DFT results

[r2SCAN+rVV10] C11H11ClN2O4 [P21, #4]: volume = 9.4 Å³/atom
[r2SCAN+rVV10] Nb3SeI3Cl4 [P3m1, #156]: volume = 26.6 Å³/atom
[r2SCAN+rVV10] Mg3Ga2Se6 [R3, #146]: volume = 26.1 Å³/atom
[DFT-r2SCAN] MgSc2Nb3N6 [C2/m, #12]: volume = 10.8 Å³/atom